## LaAl6 in No. 125
r2SCAN results
La 5d orbital occupancy per atom: 2.5
centroid of the occupied La 5d PDOS (EF = 0): -2.25 eV
La 4f orbital occupancy per atom: 0.1
centroid of the occupied La 4f PDOS (EF = 0): -1.71 eV
Al 3p orbital occupancy per atom: 2.0
centroid of the occupied Al 3p PDOS (EF = 0): -3.28 eV

## C8H16N2O6S in No. 15
r²SCAN+rVV10 results
N 2p orbital occupancy per atom: 4.0
band center ε_2p − E_VBM of occupied N states: -7.08 eV
S 3p orbital occupancy per atom: 3.7
band center ε_3p − E_VBM of occupied S states: -2.87 eV

## Ta2MoPt in No. 123
r2SCAN results
Ta 5d orbital occupancy per atom: 3.8
centroid of the occupied Ta 5d PDOS (EF = 0): -2.97 eV
Mo 4d orbital occupancy per atom: 5.4
centroid of the occupied Mo 4d PDOS (EF = 0): -2.50 eV
Pt 5d orbital occupancy per atom: 8.7
centroid of the occupied Pt 5d PDOS (EF = 0): -4.68 eV

## PdGaGe in No. 216
r2SCAN results
Ge 4s orbital occupancy per atom: 1.4
centroid of the occupied Ge 4s PDOS (EF = 0): -8.52 eV
Ge 4p orbital occupancy per atom: 2.6
centroid of the occupied Ge 4p PDOS (EF = 0): -3.64 eV

## La8InGa2 in No. 12
r2SCAN results
In 5p orbital occupancy per atom: 2.1
centroid of the occupied In 5p PDOS (EF = 0): -1.30 eV
Ga 4s orbital occupancy per atom: 1.2
centroid of the occupied Ga 4s PDOS (EF = 0): -5.79 eV
Ga 4p orbital occupancy per atom: 2.1
centroid of the occupied Ga 4p PDOS (EF = 0): -1.29 eV

## Bi(IO3)3 in No. 14
r2SCAN results
O 2p orbital occupancy per atom: 4.9
band center ε_2p − E_VBM of occupied O states: -2.38 eV

## ScZrPtGa in Amm2
r2SCAN results
Sc 3d orbital occupancy per atom: 1.7
centroid of the occupied Sc 3d PDOS (EF = 0): -2.23 eV
Zr 4d orbital occupancy per atom: 3.0
centroid of the occupied Zr 4d PDOS (EF = 0): -2.08 eV
Pt 5d orbital occupancy per atom: 8.9
centroid of the occupied Pt 5d PDOS (EF = 0): -3.85 eV

## Sr2Sc2Sb2S in No. 139
r²SCAN+rVV10 results
S 3p orbital occupancy per atom: 4.8
centroid of the occupied S 3p PDOS (EF = 0): -5.78 eV